crystal & symmetry & case & theory & theoretical energy gap [eV] & experiment \\
\hline
Na$_2$Mg$_2$SbAs & Pmma & - & r2SCAN & 1.60 & - \\
Al$_3$InO$_6$ & R3 & - & RPBE & 3.63 & - \\
InGa3O6 & R3 & - & HSE06@PBE & 3.77 & (In0.25Ga0.75)2O3 (alloy): band gap 4.55 eV (film) \\
Cu$_2$WS$_2$Se$_2$ & Cmm2 & two-dimensional (2D) nanosheet, thickness of 2 layers & HSE06 & 1.96 & - \\